DFT results

the third transition state in the aqueous cleavage of the Ge-N bond of GeF3-NH2 (a cluster model of the oxidised surface of a nitride of Ge) by HF2⁻, 3 further explicit waters, etchant at 1 mol/L, associative path; at this point: 3 H transfers by B3LYP-D4/C-PCM => Ge-N distance (bond to the leaving group) 1.875 Å, magnitude of the imaginary frequency 667 cm-1